Within r²SCAN, intermetallic V5MoAl2 in I4/mmm is found to have a molybdenum electric field gradient (Vzz) of 5.54 ×10²¹ V/m², a Mo quadrupolar asymmetry parameter ηQ of 0.00, a magnitude of CQ(Mo) of 2.94 MHz, a highest-frequency Mo NQR line of 0.883 MHz, an aluminum electric field gradient (Vzz) of -1.39 ×10²¹ V/m² and an Al quadrupolar asymmetry parameter ηQ of 0.00. Within r2SCAN+rVV10, barium calcium cadmium selenide (BaCaCdSe3) in Cmcm is found to have an electron effective mass m* of 0.36 m_0. Within r2SCAN+rVV10, BaSrAgBi in F-43m is found to have an electron effective mass m* of 0.14 m_0. KYSiS4 in P21 was studied in HSE, where its theoretical bandgap energy equals 3.9 eV. Within r2SCAN+rVV10, C18H20Ag2N4O6S2 in P-1 is found to have an electron effective mass m* of 15.00 m_0. Within r²SCAN, intermetallic V3W5 in Im-3m is found to have an electronic density of states N(EF) with SO coupling of 0.49 per eV per atom and a cohesive energy with SOC of 6.56 eV per atom. LuTeCl in Pmmn was studied in r2SCAN+rVV10, where its in-plane conduction-band effective mass equals 0.79 m_0, its n-type DOS effective mass equals 1.7 m_0, its conduction-band effective DOS at 300 K equals 5.5e+19 cm⁻³, its ΔE to next CB equals 0.00 eV, its hole effective mass mh* equals 0.43 m_0 and its hole effective mass parallel to the layers equals 0.29 m_0. ScPd2Cd in Fm-3m was studied in r²SCAN, where its volume per atom equals 17 Å^3/atom. ScTi5Ga6 in C2/m was studied in r²SCAN, where its electron occupation of the 4p subshell per gallium atom equals 2.4 and its Ga 4p-band center vs. EF (occupied states) equals -3.18 eV. Y3In in I4/mmm was studied in r²SCAN, where its net magnetization equals 0.0 Bohr magnetons per atom. Within r²SCAN, magnesium nickel silicide (Mg2Ni5Si4) in Fmmm is found to have an intensity reflection coefficient at 450 nm of 46 %, an intensity reflection coefficient at 550 nm of 52 %, an intensity reflection coefficient at 633 nm of 54 % and an intensity reflection coefficient at 650 nm of 55 %. Within r2SCAN+U+rVV10, WRb2Br2Cl4 in I4/mmm is found to have a hydrostatic pressure coefficient of the energy gap of -75.1 meV/GPa, a theoretical ∂Eg/∂(ln V) of 1.33 eV, a theoretical V(∂Eg^dir/∂V) of 1.33 eV, a relative change in magnetic moment per unit volumetric strain, (dM/M)/(dV/V) of 0.07 and a B of 17.7 GPa. Within r²SCAN, LaIn in Cmcm is found to have an electron occupation of the 5d subshell per lanthanum atom of 2.2, a La 5d-band center vs. EF (occupied states) of -1.58 eV, an electron occupation of the 4f subshell per lanthanum atom of 0.1, a La 4f-band center vs. EF (occupied states) of -1.02 eV, an electron occupation of the 5s subshell per indium atom of 1.1 and an In 5s-band center vs. EF (occupied states) of -5.52 eV. NaGdP4O12 in P21/c was studied in r²SCAN, where its E_above_hull equals 0.0 meV per atom, its energy of cohesion equals 5.57 eV per atom and its theoretical density equals 3.58 g/cm^3. Within r²SCAN, cesium thallium calcium fluoride (Cs4TlCa3F12) in Im-3m is found to have an electron occupation of the 2p subshell per fluorine atom of 5.8 and a band center ε_2p − E_VBM of occupied F states of -3.82 eV. Within r²SCAN, lanthanum rhodium silicide (La3RhSi2) in Pnma is found to have a theoretical bandgap energy of 0.0 eV.